AgMg(110) in contact with rock salt-structured potassium chloride (001) by r2SCAN+rVV10 -> interfacial spacing d 3.13 Å
cubic Pb3 Sn1 Te4 [Pm-3m, no. 221] by HSE06 + SOC -> Seebeck coefficient at zero doping and 300 K with 1/τ(E) ∝ DOS(E) -30 μV/K, Seebeck coefficient at zero doping and 600 K with 1/τ(E) ∝ DOS(E) -15 μV/K, Seebeck coefficient at zero doping and 900 K with 1/τ(E) ∝ DOS(E) -18 μV/K
wurtz-stannite Cu2ZnSiS4, Mn_Zn center, in the growth that favours it most by r2SCAN with HSE06 band edges -> formation energy at the VBM for charge state 0 -0.01 eV
trigonal ordered Mg0.125Cd0.875O [P3m1, no. 156], holes by HSE06 + SOC -> Seebeck coefficient S at T = 600 K and doping concentration 1e+18 cm⁻³ 734 μV/K, Seebeck coefficient S at T = 600 K and doping concentration 1e+19 cm⁻³ 535 μV/K, Seebeck coefficient S at T = 600 K and doping concentration 1e+20 cm⁻³ 339 μV/K, Seebeck coefficient S at T = 600 K and doping concentration 1e+21 cm⁻³ 157 μV/K
F-43m BP(100) on Pnma BiF3(010) by r2SCAN+rVV10 with HSE06 band edges (remark: this method missed its lab check) -> conduction band step from the substrate to the film 1.21 eV
Bi2W2O9 [Pbcn], electrons by r2SCAN + SOC -> Seebeck coefficient S at T = 300 K and doping concentration 1e+18 cm⁻³ -576 μV/K, Seebeck coefficient S at T = 300 K and doping concentration 1e+19 cm⁻³ -378 μV/K, Seebeck coefficient S at T = 300 K and doping concentration 1e+20 cm⁻³ -180 μV/K, Seebeck coefficient S at T = 300 K and doping concentration 1e+21 cm⁻³ -45 μV/K
tetragonal Cr1 Fe1 Ni2 [I4/mmm, no. 139] by r2SCAN + SOC -> magnetocrystalline anisotropy constant 0.21 MJ/m³, E_MCA 0.030 meV per magnetic atom
LaAg2IrO6 [P21/c], 193Ir Mössbauer spectrum by r2SCAN -> ΔE_Q(Ir) 0.90 mm/s, zz component of the Ir electric-field-gradient tensor in its principal axis system 5.10 ×10²¹ V/m², EFG asymmetry parameter η at the Ir site 0.95